{"formula": "MoSiC2", "sg": "P3m1", "xc": "PET-MAD-S 1.6 (machine-learned potential)", "frequency of the lowest Γ-point optical mode (negative values denote imaginary frequencies) [cm-1]": 76.58}
{"formula": "Ca6N2SbAs", "sg": "Fm-3m", "case": "+2.4% equibiaxial strain in (110)", "xc": "PET-OMat-S (machine-learned potential)", "atomic volume [Å³ per atom]": 23.3}